Calculated properties

r2SCAN + T-matrix and Boltzmann transport predicts that platinum substituting for carbon in 4H-silicon carbide (4H structure, k site of the C sublattice, charge state 0, n_def = 1e20 cm⁻³, isotropic average) (remark: this method missed its lab check) has a LTC at room temperature with a 20 nm boundary MFP of 23.4 W/mK, a LTC at room temperature with a 100 nm boundary MFP of 46.1 W/mK and a LTC at room temperature with a 1000 nm boundary MFP of 67.0 W/mK.
PBEsol (partly with r2SCAN force constants) + T-matrix and Boltzmann transport predicts that platinum substituting for magnesium in magnesium oxide (MgO) [No. 225] (neutral defect with 2 unpaired electrons) (remark: the same calculation in r2SCAN missed its lab check; leaves out scattering by the defect's spin or reorientation) has a phononic thermal conductivity at room temperature with 1 × 10¹⁷ defects per cubic centimeter of 54.2 W/mK, a phonon thermal conductivity at room temperature and a defect density of 1 × 10¹⁸ cm⁻³ of 53.7 W/mK, a k_L (300 K, defect conc. 1e19 cm⁻³) of 50.6 W/mK, a k_ph (300 K, defect conc. 1e20 cm⁻³) of 37.6 W/mK and a lattice thermal conductivity at room temperature for a defect concentration of 1 × 10²¹ cm⁻³ of 15.0 W/mK.
PBEsol (partly with r2SCAN force constants) + T-matrix and Boltzmann transport gives a substitutional zinc dopant in germanium-I (q = -2, no scattering by free electrons or holes) (remark: the same calculation in r2SCAN missed its lab check on dopants that give free carriers; the host's gap nearly or wholly closes in this functional; sensitive to a small gap between the defect's levels) a phononic thermal conductivity at room temperature with 1 × 10¹⁷ defects per cubic centimeter of 49.9 W/mK, a phonon thermal conductivity at room temperature and a defect density of 1 × 10¹⁸ cm⁻³ of 49.7 W/mK, a k_L (300 K, defect conc. 1e19 cm⁻³) of 47.7 W/mK, a k_ph (300 K, defect conc. 1e20 cm⁻³) of 38.0 W/mK and a lattice thermal conductivity at room temperature for a defect concentration of 1 × 10²¹ cm⁻³ of 20.7 W/mK.
PBEsol (partly with r2SCAN force constants) + T-matrix and Boltzmann transport gives carbon substituting for arsenic in cubic boron arsenide (q = -1, no scattering by free electrons or holes) (remark: the same calculation in r2SCAN missed its lab check on dopants that give free carriers; from a small supercell, whose images affect the defect strongly) a phononic thermal conductivity at room temperature with 1 × 10¹⁷ defects per cubic centimeter of 1240 W/mK, a phonon thermal conductivity at room temperature and a defect density of 1 × 10¹⁸ cm⁻³ of 1120 W/mK, a k_L (300 K, defect conc. 1e19 cm⁻³) of 634 W/mK, a k_ph (300 K, defect conc. 1e20 cm⁻³) of 212 W/mK and a lattice thermal conductivity at room temperature for a defect concentration of 1 × 10²¹ cm⁻³ of 78.8 W/mK.
PBEsol (partly with r2SCAN force constants) + T-matrix and Boltzmann transport predicts that a substitutional germanium dopant in cubic diamond (carbon) (neutral charge state) (remark: the same calculation in r2SCAN missed its lab check; rough, as it's largely extrapolated to long waves) has a lattice thermal conductivity at room temperature for a defect concentration of 1 × 10²¹ cm⁻³ of 170 W/mK.
PBEsol (partly with r2SCAN force constants) + T-matrix and Boltzmann transport predicts that aluminum substituting for hafnium in monoclinic hafnium oxide (direction-averaged, q = +1, n_def = 1e20 cm⁻³, carrier-phonon scattering not included) (remark: the same calculation in r2SCAN missed its lab check on dopants that give free carriers; the host's anharmonic force constants fit less well than usual; rough, as a distortion around the defect is nearly unstable) has a lattice thermal conductivity κ_L at room temperature in the mass-only approximation for defect scattering of 12.3 W/mK.
PBEsol (partly with r2SCAN force constants) + T-matrix and Boltzmann transport gives interstitial Mg in zinc-blende InP [F-43m] (charge +2, no free-carrier scattering, 1e20 defects/cm³) (remark: the same calculation in r2SCAN missed its lab check on dopants that give free carriers; the defect's scattering is probably a little low) a κ_lat at room temperature with defect-induced IFC changes alone (defect mass set to zero) of 26.9 W/mK.
HSE06 (partly with r2SCAN force constants) + T-matrix and Boltzmann transport gives Hf on Ga's site in β-Ga2O3 [C2/m] (octahedral Ga site, charge +1, no free-carrier scattering, averaged over directions) (remark: the same calculation in r2SCAN missed its lab check on dopants that give free carriers; the defect's scattering is probably a little low) a phononic thermal conductivity at room temperature with 1 × 10¹⁷ defects per cubic centimeter of 16.2 W/mK, a phonon thermal conductivity at room temperature and a defect density of 1 × 10¹⁸ cm⁻³ of 16.2 W/mK, a k_L (300 K, defect conc. 1e19 cm⁻³) of 15.7 W/mK, a k_ph (300 K, defect conc. 1e20 cm⁻³) of 13.2 W/mK and a lattice thermal conductivity at room temperature for a defect concentration of 1 × 10²¹ cm⁻³ of 7.91 W/mK.
PBEsol (partly with r2SCAN force constants) + T-matrix and Boltzmann transport predicts that molybdenum substituting for gallium in zinc-blende gallium phosphide (defect density 1e20 cm-3, +1 charge state, 2 unpaired spins, electron-phonon scattering not included) (remark: the same calculation in r2SCAN missed its lab check on dopants that give free carriers; leaves out scattering by the defect's spin or reorientation; from a small supercell, whose images affect the defect strongly) has a lattice thermal conductivity κ_L at room temperature in the mass-only approximation for defect scattering of 75.4 W/mK.
r2SCAN + T-matrix and Boltzmann transport predicts that silicon substituting for nitrogen in boron nitride (BN) [No. 216] (defect density 1e20 cm-3, +2 charge state, 3 unpaired spins, electron-phonon scattering not included) (remark: this method missed its lab check on dopants that give free carriers; the defect's scattering is probably a little low; leaves out scattering by the defect's spin or reorientation) has a κ_L (300 K, defect IFC perturbation only) of 466 W/mK.
PBEsol (partly with r2SCAN force constants) + T-matrix and Boltzmann transport predicts that a substitutional lead dopant in c-silicon (neutral defects at 1e20 cm⁻³) (remark: the same calculation in r2SCAN missed its lab check) has a LTC at room temperature with a 20 nm boundary MFP of 12.0 W/mK, a LTC at room temperature with a 100 nm boundary MFP of 22.7 W/mK and a LTC at room temperature with a 1000 nm boundary MFP of 32.8 W/mK.
HSE06 (partly with r2SCAN force constants) + T-matrix and Boltzmann transport predicts that iron substituting for indium in indium gallium zinc oxide (ZnInGaO4) [No. 160] (ordered cell, q = +2, 3 unpaired spins, no phonon-electron scattering, n_def = 1e20 cm⁻³, isotropic average) (remark: the same calculation in r2SCAN missed its lab check on dopants that give free carriers; leaves out scattering by the defect's spin or reorientation; the change in the bonds probably reaches beyond the atoms calculated; the real, disordered material conducts heat much less well) has a lattice thermal conductivity κ_L at room temperature in the mass-only approximation for defect scattering of 24.4 W/mK.
r2SCAN + T-matrix and Boltzmann transport gives potassium substituting for aluminum in wurtzite aluminum nitride (direction-averaged, q = -2, n_def = 1e20 cm⁻³, carrier-phonon scattering not included) (remark: this method missed its lab check on dopants that give free carriers; the defect's scattering is probably a little low) a κ_L (300 K, defect IFC perturbation only) of 130 W/mK.
HSE06 (partly with r2SCAN force constants) + T-matrix and Boltzmann transport gives nitrogen substituting for oxygen in rutile tin dioxide (neutral defect, S = 1/2, concentration 1 × 10²⁰ cm⁻³, directionally averaged) (remark: the same calculation in r2SCAN missed its lab check; leaves out scattering by the defect's spin or reorientation) a lattice thermal conductivity κ_L at room temperature in the mass-only approximation for defect scattering of 47.7 W/mK and a κ_L (300 K, defect IFC perturbation only) of 46.4 W/mK.
PBEsol (partly with r2SCAN force constants) + T-matrix and Boltzmann transport gives silicon substituting for gallium in zinc-blende gallium arsenide (q = +1, no scattering by free electrons or holes) (remark: the same calculation in r2SCAN missed its lab check on dopants that give free carriers; the defect's scattering is probably a little low) a phononic thermal conductivity at room temperature with 1 × 10¹⁷ defects per cubic centimeter of 35.9 W/mK, a phonon thermal conductivity at room temperature and a defect density of 1 × 10¹⁸ cm⁻³ of 35.9 W/mK, a k_L (300 K, defect conc. 1e19 cm⁻³) of 35.2 W/mK, a k_ph (300 K, defect conc. 1e20 cm⁻³) of 30.5 W/mK and a lattice thermal conductivity at room temperature for a defect concentration of 1 × 10²¹ cm⁻³ of 18.6 W/mK.
r2SCAN + T-matrix and Boltzmann transport gives rhenium substituting for aluminum in sapphire (alumina) (defect density 1e20 cm-3, +1 charge state, 3 unpaired spins, electron-phonon scattering not included) (remark: this method missed its lab check on dopants that give free carriers; the defect's scattering is probably a little low; leaves out scattering by the defect's spin or reorientation; may not be converged in the phonon mesh) a κ_L (⊥ c, 300 K) of 25.5 W/mK and a κ_ph(300 K) along c of 26.4 W/mK.
PBEsol (partly with r2SCAN force constants) + T-matrix and Boltzmann transport predicts that yttrium substituting for indium in zinc-blende indium arsenide (neutral defects at 1e20 cm⁻³) (remark: the same calculation in r2SCAN missed its lab check; the host's gap nearly or wholly closes in this functional) has a lattice thermal conductivity κ_L at room temperature in the mass-only approximation for defect scattering of 20.0 W/mK and a κ_L (300 K, defect IFC perturbation only) of 11.3 W/mK.
HSE06 (partly with r2SCAN force constants) + T-matrix and Boltzmann transport predicts that a copper interstitial defect in zinc-blende aluminum arsenide (q = +1, defect density 1×10²⁰ cm⁻³, without phonon-carrier scattering) (remark: the same calculation in r2SCAN missed its lab check on dopants that give free carriers; the defect's scattering is probably a little low) has a LTC at room temperature with a 20 nm boundary MFP of 6.74 W/mK, a LTC at room temperature with a 100 nm boundary MFP of 13.3 W/mK and a LTC at room temperature with a 1000 nm boundary MFP of 22.5 W/mK.
r2SCAN + T-matrix and Boltzmann transport predicts that boron substituting for nitrogen in wurtzite gallium nitride [No. 186] (1E20 defects/cm3 of charge +4, B shifted off its lattice site (interstitial-like, adjacent vacancy), no phonon scattering by carriers, direction-averaged) (remark: this method missed its lab check on dopants that give free carriers; the defect's scattering is probably a little low; rough, as a distortion around the defect is nearly unstable) has a LTC at room temperature with a 20 nm boundary MFP of 11.7 W/mK, a LTC at room temperature with a 100 nm boundary MFP of 18.9 W/mK and a LTC at room temperature with a 1000 nm boundary MFP of 27.1 W/mK.
HSE06 (partly with r2SCAN force constants) + T-matrix and Boltzmann transport gives tantalum substituting for silicon in beta-silicon nitride (direction-averaged, defect charge +1, carrier-phonon scattering not included) (remark: the same calculation in r2SCAN missed its lab check on dopants that give free carriers; the defect's scattering is probably a little low; rough, as it's largely extrapolated to long waves; this method makes the pure crystal's conductivity far too high) a lattice thermal conductivity at room temperature for a defect concentration of 1 × 10²¹ cm⁻³ of 17.6 W/mK.
r2SCAN + T-matrix and Boltzmann transport gives carbon substituting for oxygen in cubic indium oxide (q = +4, off-site relaxation to a geometry resembling C_i + neighboring vacancy, w/o free-carrier scattering) (remark: this method missed its lab check on dopants that give free carriers; the defect's scattering is probably a little low; the change in the bonds probably reaches beyond the atoms calculated; rough, as it's largely extrapolated to long waves; rough, as an atom is too loosely held to be harmonic) a lattice thermal conductivity at room temperature for a defect concentration of 1 × 10²¹ cm⁻³ of 4.01 W/mK.
r2SCAN + T-matrix and Boltzmann transport predicts that sodium substituting for zinc in wurtzite zinc oxide [No. 186] (direction-averaged, q = -1, n_def = 1e20 cm⁻³, carrier-phonon scattering not included) (remark: this method missed its lab check on dopants that give free carriers; the defect's scattering is probably a little low) has a LTC at room temperature with a 20 nm boundary MFP of 10.0 W/mK, a LTC at room temperature with a 100 nm boundary MFP of 19.0 W/mK and a LTC at room temperature with a 1000 nm boundary MFP of 30.0 W/mK.
HSE06 (partly with r2SCAN force constants) + T-matrix and Boltzmann transport predicts that tantalum substituting for silicon in zinc-blende GeSi (ordered structure, charge state +1, off-center Ta resembling an interstitial–vacancy pair, free-carrier scattering neglected) (remark: the same calculation in r2SCAN missed its lab check on dopants that give free carriers; rough, as it's largely extrapolated to long waves; from a small supercell, whose images affect the defect strongly; the real, disordered material conducts heat much less well) has a lattice thermal conductivity at room temperature for a defect concentration of 1 × 10²¹ cm⁻³ of 10.3 W/mK.